Within HSE06, Mn2MoN (space group R3m) (-1% biaxial strain in the (11-20) plane) is found to have a N(E) within ~0.2 eV of EF of 0.415 states/eV per atom, a spin polarisation in the vicinity of the Fermi level of 0.95 % and a maximum atom-resolved spin moment of 2.959 Bohr magnetons.

Y4Zn2Al (space group R-3m) was studied in AM05, where its N(E) within ~0.2 eV of EF equals 1.159 states/eV per atom.